Computed values

| crystal | system | method | remark | isotropic ¹⁴N hfcc [MHz] | ¹⁴N anisotropic hyperfine constant b (A∥ = a + 2b) [MHz] |
|---|---|---|---|---|---|
| aluminum nitride (AlN) | technetium substitutional on aluminum, charge -1, spin 5/2, about C3v symmetry, nucleus: N with 3 Al at 1.84 to 1.85 Å and 1 Tc at 2.14 Å, 2.14 Å from the atom with the most spin | r2SCAN on HSE06 geometries | in a test radical the isotropic part was over 25% off the all-electron value | 2.80 | -0.01 |